DFT results

Task: estimate the r²SCAN+rVV10//rev-vdW-DF2 result for the reaction HCHO* → HCO* + H* on Al-terminated Ni2Al3(10-11) (remark: the same calculation in rev-vdW-DF2 missed its lab check; the barrier may be too low, as DFT didn't follow the whole path).
Answer: activation barrier from the adsorbed reactant 0.91 eV and energy of the transition state relative to the gas-phase reactant -1.88 eV